reaction Ti(C6H6)* → Ti(cyclo[CCHCHCHCHCH])* + H* on N/Ti-terminated TiN(100) | harmonic transition-state theory on RPBE//rev-vdW-DF2 | log10 of the forward rate constant in s⁻¹ (200 °C): -4.9 | log10 of the forward rate constant in s⁻¹ (300 °C): -1.9 | log10 of the forward rate constant in s⁻¹ (400 °C): 0.3 | log10 of the backward rate constant in s⁻¹ (300 °C, per site at unit coverages): 7.2
formation of Rh(CO)₂* and SiH₃Cl* from RhCl(CO)₂* and SiH₃* on the Si-terminated (011) facet of MnP-type RhSi (b < a < c setting) | harmonic transition-state theory on rev-vdW-DF2 (remark: this method missed its lab check on barriers; further bonds break past the saddle) | log10 of the forward rate constant in s⁻¹ (200 °C, per site at unit coverages): 3.5 | log10 of the forward rate constant in s⁻¹ (300 °C, per site at unit coverages): 5.2 | log10 of the forward rate constant in s⁻¹ (400 °C, per site at unit coverages): 6.5 | log10 of the backward rate constant in s⁻¹ (300 °C, per site at unit coverages): 8.3
formation of cyclo[CH₂CH₂CH₂CH₂CH]* and H* from cyclo[CH₂CH₂CH₂CH₂CH₂]* on the Ir(211) facet | harmonic transition-state theory on r2SCAN+rVV10//rev-vdW-DF2 (remark: the same calculation in rev-vdW-DF2 missed its lab check on barriers) | log10 of the forward rate constant in s⁻¹ (200 °C): 11.0 | log10 of the forward rate constant in s⁻¹ (300 °C): 11.2 | log10 of the forward rate constant in s⁻¹ (400 °C): 11.3 | log10 of the backward rate constant in s⁻¹ (300 °C, per site at unit coverages): 2.1 | log10 of the reaction probability per collision from the gas (300 °C): 0.0
reaction NH* + O* → OH* + N* on Rh(111) | harmonic transition-state theory on r2SCAN+rVV10//rev-vdW-DF2 (remark: the same calculation in rev-vdW-DF2 missed its lab check on barriers; the slab's lower magnetic state isn't used) | log10 of the forward rate constant in s⁻¹ (200 °C, per site at unit coverages): -2.8 | log10 of the forward rate constant in s⁻¹ (300 °C, per site at unit coverages): 0.1 | log10 of the forward rate constant in s⁻¹ (400 °C, per site at unit coverages): 2.0 | log10 of the backward rate constant in s⁻¹ (300 °C, per site at unit coverages): 1.8
reaction Hacac* → acac* + H* on Co/Si-terminated CoSi(100), Hacac: acetylacetone (enol), acac: acetylacetonate | harmonic transition-state theory on RPBE//rev-vdW-DF2 | log10 of the forward rate constant in s⁻¹ (200 °C): 8.2 | log10 of the forward rate constant in s⁻¹ (300 °C): 9.1 | log10 of the forward rate constant in s⁻¹ (400 °C): 9.8 | log10 of the backward rate constant in s⁻¹ (300 °C, per site at unit coverages): 6.3 | log10 of the reaction probability per collision from the gas (300 °C): -9.7
reaction CHCCHCHC* → CCHCHC* + CH* on Mo/Si-terminated tetragonal MoSi2(110) | harmonic transition-state theory on optB88-vdW//rev-vdW-DF2 (remark: the same calculation in rev-vdW-DF2 missed its lab check on barriers) | log10 of the forward rate constant in s⁻¹ (200 °C): -0.3 | log10 of the forward rate constant in s⁻¹ (300 °C): 2.1 | log10 of the forward rate constant in s⁻¹ (400 °C): 3.8 | log10 of the backward rate constant in s⁻¹ (300 °C, per site at unit coverages): -3.7
*CH₃CHCH → *CH₃CCH + *H over Ni(111) | harmonic transition-state theory on RPBE//rev-vdW-DF2 | log10 of the forward rate constant in s⁻¹ (200 °C): 9.3 | log10 of the forward rate constant in s⁻¹ (300 °C): 9.9 | log10 of the forward rate constant in s⁻¹ (400 °C): 10.3 | log10 of the backward rate constant in s⁻¹ (300 °C, per site at unit coverages): 4.9
the reaction MoO2Cl2* → MoOCl2* + O* on Mo(110) precovered with 23.2 B per nm², 1.12 nm² cell | harmonic transition-state theory on RPBE//rev-vdW-DF2 (remark: may be too fast, as any rise to the separated fragments isn't counted) | log10 of the forward rate constant in s⁻¹ (200 °C): 8.6 | log10 of the forward rate constant in s⁻¹ (300 °C): 9.2 | log10 of the forward rate constant in s⁻¹ (400 °C): 9.7 | log10 of the reaction probability per collision from the gas (300 °C): -4.9
CCHCHCHCHC + O → CCHCHCCHC + OH reaction with all species adsorbed on Ru(0001) | harmonic transition-state theory on optB88-vdW//rev-vdW-DF2 (remark: the same calculation in rev-vdW-DF2 missed its lab check on barriers) | log10 of the forward rate constant in s⁻¹ (200 °C, per site at unit coverages): -1.0 | log10 of the forward rate constant in s⁻¹ (300 °C, per site at unit coverages): 1.6 | log10 of the forward rate constant in s⁻¹ (400 °C, per site at unit coverages): 3.4 | log10 of the backward rate constant in s⁻¹ (300 °C, per site at unit coverages): 4.9
H₂* → 2 H* on Si-terminated PtSi(011) (b < a < c setting) | harmonic transition-state theory on r2SCAN+rVV10//rev-vdW-DF2 (remark: the same calculation in rev-vdW-DF2 missed its lab check on barriers) | log10 of the forward rate constant in s⁻¹ (200 °C): 7.4 | log10 of the forward rate constant in s⁻¹ (300 °C): 7.8 | log10 of the forward rate constant in s⁻¹ (400 °C): 8.0 | log10 of the backward rate constant in s⁻¹ (300 °C, per site at unit coverages): -2.7 | log10 of the reaction probability per collision from the gas (300 °C): -4.0
*WHCl₄ → *WCl₄ + *H over W(110) | harmonic transition-state theory on optB88-vdW//rev-vdW-DF2 (remark: the same calculation in rev-vdW-DF2 missed its lab check on barriers) | log10 of the forward rate constant in s⁻¹ (200 °C): 8.9 | log10 of the forward rate constant in s⁻¹ (300 °C): 9.7 | log10 of the forward rate constant in s⁻¹ (400 °C): 10.3 | log10 of the backward rate constant in s⁻¹ (300 °C, per site at unit coverages): 7.4
reaction Al(C2H5)2(Cp)* → Al(C2H5)2* + (Cp)* on Al/Ir-terminated IrAl(110) | harmonic transition-state theory on r2SCAN+rVV10//rev-vdW-DF2 (remark: the same calculation in rev-vdW-DF2 missed its lab check on barriers) | log10 of the forward rate constant in s⁻¹ (200 °C): 4.1 | log10 of the forward rate constant in s⁻¹ (300 °C): 6.0 | log10 of the forward rate constant in s⁻¹ (400 °C): 7.4 | log10 of the backward rate constant in s⁻¹ (300 °C, per site at unit coverages): 7.7 | log10 of the reaction probability per collision from the gas (300 °C): 0.0
AlFI₂(ads) → AlFI(ads) + I(ads) on Al-terminated γ-TiAl(110) | harmonic transition-state theory on r2SCAN+rVV10//rev-vdW-DF2 (remark: the same calculation in rev-vdW-DF2 missed its lab check on barriers; the slab's lower magnetic state isn't used) | log10 of the forward rate constant in s⁻¹ (200 °C): 10.2 | log10 of the forward rate constant in s⁻¹ (300 °C): 10.6 | log10 of the forward rate constant in s⁻¹ (400 °C): 10.9 | log10 of the backward rate constant in s⁻¹ (300 °C, per site at unit coverages): 12.1 | log10 of the reaction probability per collision from the gas (300 °C): 0.0
N(CH₃)₃ loss from AlH(N(CH₃)₃)* to give AlH* + N(CH₃)₃* on Al₃Ta(110) (Al-terminated) | harmonic transition-state theory on rev-vdW-DF2 (remark: this method missed its lab check on barriers) | log10 of the forward rate constant in s⁻¹ (200 °C): 6.2 | log10 of the forward rate constant in s⁻¹ (300 °C): 7.5 | log10 of the forward rate constant in s⁻¹ (400 °C): 8.4 | log10 of the backward rate constant in s⁻¹ (300 °C, per site at unit coverages): 8.1
elementary step CHCHCHCC* + * → CHCHCC* + CH* on Cu(111) | harmonic transition-state theory on r2SCAN+rVV10//rev-vdW-DF2 (remark: the same calculation in rev-vdW-DF2 missed its lab check on barriers) | log10 of the forward rate constant in s⁻¹ (200 °C): -4.3 | log10 of the forward rate constant in s⁻¹ (300 °C): -1.3 | log10 of the forward rate constant in s⁻¹ (400 °C): 0.8 | log10 of the backward rate constant in s⁻¹ (300 °C, per site at unit coverages): 8.0
EtCpH* → EtCp* + H* on the Co(0001) surface, EtCpH: 1-ethylcyclopentadiene | harmonic transition-state theory on optB88-vdW//rev-vdW-DF2 (remark: the same calculation in rev-vdW-DF2 missed its lab check on barriers) | log10 of the forward rate constant in s⁻¹ (200 °C): 10.6 | log10 of the forward rate constant in s⁻¹ (300 °C): 11.1 | log10 of the forward rate constant in s⁻¹ (400 °C): 11.4 | log10 of the backward rate constant in s⁻¹ (300 °C, per site at unit coverages): 4.9 | log10 of the reaction probability per collision from the gas (300 °C): 0.0
CH₂C* → CHC* + H* on Ni/Si-terminated NiSi(111) | harmonic transition-state theory on RPBE//rev-vdW-DF2 | log10 of the forward rate constant in s⁻¹ (200 °C): -2.3 | log10 of the forward rate constant in s⁻¹ (300 °C): 0.5 | log10 of the forward rate constant in s⁻¹ (400 °C): 2.4 | log10 of the backward rate constant in s⁻¹ (300 °C, per site at unit coverages): 4.1
CH₃CH₂CH* → CH₃CH₂C* + H* on the Mo/N-terminated β-Mo₂N(001) surface | harmonic transition-state theory on RPBE//rev-vdW-DF2 | log10 of the forward rate constant in s⁻¹ (200 °C): 13.0 | log10 of the forward rate constant in s⁻¹ (300 °C): 13.0 | log10 of the forward rate constant in s⁻¹ (400 °C): 13.0 | log10 of the backward rate constant in s⁻¹ (300 °C, per site at unit coverages): 7.6
reaction Al(CH3CH(CH2)CH3)2* + ScCp2Cl* → Al(CH3CH(CH2)CH3)2Cl* + ScCp2* on Al/Sc-terminated Al3Sc(111) | harmonic transition-state theory on rev-vdW-DF2 (remark: this method missed its lab check on barriers) | log10 of the forward rate constant in s⁻¹ (200 °C, per site at unit coverages): 7.6 | log10 of the forward rate constant in s⁻¹ (300 °C, per site at unit coverages): 8.5 | log10 of the forward rate constant in s⁻¹ (400 °C, per site at unit coverages): 9.1 | log10 of the backward rate constant in s⁻¹ (300 °C, per site at unit coverages): 9.5
the reaction RhCl(CO)2* + AlCl2* → Rh(CO)2* + AlCl3* on Al/Rh-terminated RhAl(110) | harmonic transition-state theory on rev-vdW-DF2 (remark: this method missed its lab check on barriers; close to its periodic image, so may depend on the cell's size; the saddle is only one stage's, and another may be higher; DFT didn't follow the whole path) | log10 of the forward rate constant in s⁻¹ (200 °C, per site at unit coverages): 12.4 | log10 of the forward rate constant in s⁻¹ (300 °C, per site at unit coverages): 12.3 | log10 of the forward rate constant in s⁻¹ (400 °C, per site at unit coverages): 12.2 | log10 of the backward rate constant in s⁻¹ (300 °C, per site at unit coverages): 7.3
reaction Ti(C2H5)CpCl2* → TiCpCl2* + C2H5* on Al-terminated Al3Ti(110) | harmonic transition-state theory on RPBE//rev-vdW-DF2 (remark: a bond is so stretched that an adsorbate may be little more than its pieces; the barrier may be far too high, as the path may not begin at the reactant's lowest pose) | log10 of the forward rate constant in s⁻¹ (200 °C): 8.1 | log10 of the forward rate constant in s⁻¹ (300 °C): 9.0 | log10 of the forward rate constant in s⁻¹ (400 °C): 9.5
reaction AlCpI* → AlI* + (Cp)* on Al-terminated θ-CuAl2(001) | harmonic transition-state theory on optB88-vdW//rev-vdW-DF2 (remark: the same calculation in rev-vdW-DF2 missed its lab check on barriers) | log10 of the forward rate constant in s⁻¹ (200 °C): 9.8 | log10 of the forward rate constant in s⁻¹ (300 °C): 9.9 | log10 of the forward rate constant in s⁻¹ (400 °C): 10.0 | log10 of the backward rate constant in s⁻¹ (300 °C, per site at unit coverages): 9.7
CH₂CN dissociation into CH₂ and CN on the Ni-terminated (100) surface of δ-Ni₂Si (lattice axes b < a < c) | harmonic transition-state theory on rev-vdW-DF2 (remark: this method missed its lab check on barriers) | log10 of the forward rate constant in s⁻¹ (200 °C): 1.8 | log10 of the forward rate constant in s⁻¹ (300 °C): 3.6 | log10 of the forward rate constant in s⁻¹ (400 °C): 4.9 | log10 of the backward rate constant in s⁻¹ (300 °C, per site at unit coverages): 6.5
the reaction SiCl2N(CH3)2* → SiClN(CH3)2* + Cl* on Si-terminated C49-TiSi2(021) (axes a < c < b) | harmonic transition-state theory on RPBE//rev-vdW-DF2 (remark: the barrier may be too low, as DFT didn't follow the whole path) | log10 of the forward rate constant in s⁻¹ (200 °C): 7.7 | log10 of the forward rate constant in s⁻¹ (300 °C): 8.5 | log10 of the forward rate constant in s⁻¹ (400 °C): 9.1 | log10 of the backward rate constant in s⁻¹ (300 °C, per site at unit coverages): 3.5
CCCCC(a) → CCCC(a) + C(a), NiAl(110), Al/Ni termination | harmonic transition-state theory on r2SCAN+rVV10//rev-vdW-DF2 (remark: the same calculation in rev-vdW-DF2 missed its lab check on barriers) | log10 of the forward rate constant in s⁻¹ (200 °C): -3.5 | log10 of the forward rate constant in s⁻¹ (300 °C): -0.7 | log10 of the forward rate constant in s⁻¹ (400 °C): 1.3 | log10 of the backward rate constant in s⁻¹ (300 °C, per site at unit coverages): 2.6
bond-scission step SiIN(C(CH₃)(NCH(CH₃)₂))(CH(CH₃)₂)(ad) → I(ad) + SiN(C(CH₃)(NCH(CH₃)₂))(CH(CH₃)₂)(ad) on the Si-terminated (111) facet of NiSi₂ | harmonic transition-state theory on r2SCAN+rVV10//rev-vdW-DF2 (remark: the same calculation in rev-vdW-DF2 missed its lab check on barriers) | log10 of the forward rate constant in s⁻¹ (200 °C): 9.5 | log10 of the forward rate constant in s⁻¹ (300 °C): 10.1 | log10 of the forward rate constant in s⁻¹ (400 °C): 10.5 | log10 of the backward rate constant in s⁻¹ (300 °C, per site at unit coverages): 7.0
CH₂CHC* → CHCHC* + H* step on the Si-terminated IrSi(011) slab (axes b < a < c) | harmonic transition-state theory on optB88-vdW//rev-vdW-DF2 (remark: the same calculation in rev-vdW-DF2 missed its lab check on barriers) | log10 of the forward rate constant in s⁻¹ (200 °C): 4.3 | log10 of the forward rate constant in s⁻¹ (300 °C): 5.8 | log10 of the forward rate constant in s⁻¹ (400 °C): 6.8 | log10 of the backward rate constant in s⁻¹ (300 °C, per site at unit coverages): 7.4
reaction Pt(MeCp)* → Pt* + (MeCp)* on Pt(111) | harmonic transition-state theory on rev-vdW-DF2 (remark: this method missed its lab check on barriers) | log10 of the forward rate constant in s⁻¹ (200 °C): 5.4 | log10 of the forward rate constant in s⁻¹ (300 °C): 6.4 | log10 of the forward rate constant in s⁻¹ (400 °C): 7.1 | log10 of the backward rate constant in s⁻¹ (300 °C, per site at unit coverages): 9.1
the reaction CH3CH(CH3)CH3* → CH3C(CH3)CH3* + H* on Ru/Si-terminated CsCl-type RuSi(110) | harmonic transition-state theory on r2SCAN+rVV10//rev-vdW-DF2 (remark: the same calculation in rev-vdW-DF2 missed its lab check on barriers) | log10 of the forward rate constant in s⁻¹ (200 °C): -0.8 | log10 of the forward rate constant in s⁻¹ (300 °C): 1.4 | log10 of the forward rate constant in s⁻¹ (400 °C): 3.1 | log10 of the backward rate constant in s⁻¹ (300 °C, per site at unit coverages): 7.6 | log10 of the reaction probability per collision from the gas (300 °C): -9.3
SiCl₂I₂_ads → SiClI₂_ads + Cl_ads on silicon-terminated TaSi₂(101̄2) | harmonic transition-state theory on optB88-vdW//rev-vdW-DF2 (remark: the same calculation in rev-vdW-DF2 missed its lab check on barriers) | log10 of the forward rate constant in s⁻¹ (200 °C): 8.7 | log10 of the forward rate constant in s⁻¹ (300 °C): 9.3 | log10 of the forward rate constant in s⁻¹ (400 °C): 9.7 | log10 of the backward rate constant in s⁻¹ (300 °C, per site at unit coverages): -2.1 | log10 of the reaction probability per collision from the gas (300 °C): -2.5